DFT results

Within rev-vdW-DF2, the reaction cyclo[C(CC)CHCHCHCHCH]* + O* → cyclo[C(CC)CCHCHCHCH]* + OH* on Mo(111) (remark: not checked against measurements) is found to have a ΔE_rxn (species adsorbed separately) of 0.37 eV. Within r2SCAN+rVV10//rev-vdW-DF2, conversion of surface-bound cyclo[CCH(O)CH2CH2CHCH] to cyclo[CCH(O)CH2CHCHCH] by O adatoms, with OH* as co-product, on Ru(10-11) (remark: not checked against measurements) is found to have a ΔE_rxn (species adsorbed separately) of 0.10 eV.